Simulation summary

1. Al4Se3S in P3m1, Cd substituting for Al (site 2 of 4), 1 in 16: PBE+D3(BJ) (remark: doubtful: the moment doesn't fit the electron count, so bands are partly filled on this k-mesh) net μ_spin per cell 0.555 μ_B, maximum local spin moment 0.024 μ_B